Relaxed structures from a DFT study of the reaction Ru(acac)2(CO)2* → Ru(CH3C(O)CHC(CH2)O)(acac)(CO)2* + H* on Ru(10-15) precovered with 5.9 O per nm²

They can include metastable forms and reference structures, such as a clean host or a free molecule. Learned potentials proposed many of the starting structures, and made any amorphous part.

A slab (O10Ru100), relaxed in rev-vdW-DF2 with the first 50 atoms held:
110
Lattice="14.2115 0 0 -6.4626 11.9131 0 0 0 27.5" pbc="T T F"
Ru 7.378 0.919 6
Ru 6.086 3.301 6
Ru 4.793 5.684 6
Ru 3.501 8.067 6
Ru 2.208 10.449 6
Ru 0.273 0.148 6.134
Ru -1.02 2.53 6.134
Ru -2.312 4.913 6.134
Ru -3.605 7.296 6.134
Ru -4.897 9.678 6.134
Ru 4.793 1.058 6.803
Ru 3.501 3.441 6.803
Ru 2.208 5.824 6.803
Ru 0.916 8.206 6.803
Ru -0.377 10.589 6.803
Ru 11.899 0.287 6.937
Ru 10.607 2.67 6.937
Ru 9.314 5.053 6.937
Ru 8.022 7.435 6.937
Ru 6.729 9.818 6.937
Ru 2.208 1.198 7.607
Ru 0.916 3.581 7.607
Ru -0.377 5.963 7.607
Ru -1.669 8.346 7.607
Ru -2.962 10.729 7.607
Ru 9.314 0.427 7.741
Ru 8.022 2.81 7.741
Ru 6.729 5.192 7.741
Ru 5.437 7.575 7.741
Ru 4.144 9.957 7.741
Ru -0.377 1.338 8.41
Ru -1.669 3.72 8.41
Ru -2.962 6.103 8.41
Ru -4.254 8.485 8.41
Ru -5.547 10.868 8.41
Ru 6.729 0.567 8.544
Ru 5.437 2.949 8.544
Ru 4.144 5.332 8.544
Ru 2.852 7.714 8.544
Ru 1.559 10.097 8.544
Ru 11.25 1.477 9.214
Ru 9.957 3.86 9.214
Ru 8.665 6.242 9.214
Ru 7.372 8.625 9.214
Ru 6.08 11.008 9.214
Ru 4.144 0.706 9.348
Ru 2.852 3.089 9.348
Ru 1.559 5.471 9.348
Ru 0.267 7.854 9.348
Ru -1.026 10.237 9.348
Ru 8.653 1.603 9.998
Ru 7.384 4.01 10.05
Ru 6.077 6.37 9.997
Ru 4.805 8.761 10.011
Ru 3.489 11.161 10.031
Ru 1.578 0.838 10.109
Ru 0.27 3.238 10.123
Ru -1.011 5.609 10.133
Ru -2.314 8.005 10.103
Ru -3.615 10.374 10.114
Ru 6.094 1.757 10.785
Ru 4.784 4.149 10.789
Ru 3.49 6.495 10.805
Ru 2.18 8.904 10.799
Ru 0.907 11.293 10.774
Ru 11.858 3.328 10.925
Ru 9.318 8.148 10.923
Ru 7.971 10.506 10.916
Ru 13.137 0.98 10.978
Ru 10.569 5.733 10.969
Ru 3.474 1.879 11.611
Ru 0.878 6.627 11.595
Ru -0.387 9.033 11.643
Ru -1.705 11.383 11.624
Ru 2.16 4.268 11.659
Ru 6.743 8.317 11.748
Ru 10.655 1.171 11.812
Ru 9.355 3.559 11.78
Ru 8.043 5.896 11.769
Ru 5.454 10.589 11.792
Ru 0.969 1.986 12.288
Ru -1.679 6.864 12.288
Ru -2.963 9.152 12.315
Ru -4.294 11.549 12.328
Ru -0.376 4.428 12.369
Ru 4.098 8.484 12.443
Ru 5.342 6 12.538
Ru 6.652 3.567 12.65
Ru 7.994 1.187 12.667
Ru 2.832 10.74 12.699
Ru 5.456 1.359 13.247
Ru 11.264 4.689 13.221
O 6.955 6.886 13.152
Ru 8.786 9.386 13.18
Ru 0.279 10.966 13.217
Ru 7.488 11.703 13.175
Ru 12.619 2.101 13.325
Ru 4.194 3.867 13.255
Ru 2.903 6.117 13.3
Ru 10.108 6.923 13.294
Ru 1.51 8.614 13.312
O 9.705 0.619 13.504
O 8.394 2.999 13.457
O 4.528 10.09 13.571
O -1.284 3.861 14.04
O 12.804 0.607 14.448
O 5.57 2.979 14.39
O 1.963 7.238 14.505
O 9.173 8.228 14.521
O 10.583 5.683 14.68
